First-principles data

Crystal  Symmetry  System  Functional  Result
CuB0.375In0.625Se2  I-42d  configurationally random alloy  HSE06  calculated E_g bowing factor 1.83 eV
CsKBiF6  P-31c  -  r2SCAN  ΔE_hull 76 meV/atom; cohesive energy (E_coh) 3.62 eV per atom; density ρ 3.76 g/cm³; SOC-corrected formation energy -2.547 eV per atom
Ba2AuZn7  P-4m2  -  r2SCAN  electric field gradient (EFG) V_zz at gold nuclei 17.4 ×10²¹ V/m²; asymmetry parameter of the electric field gradient at Au 0.00
rhombohedral Ba2Mg(BO3)2  R-3m  Mg on the Ba site, at the allowed chemical potentials that minimize its formation energy  r²SCAN with HSE06 band edges  defect formation energy ΔH_D,q (q = +1, E_F = E_V) 1.04 eV; defect formation energy ΔH_D,q (q = 0, E_F = E_V) 1.95 eV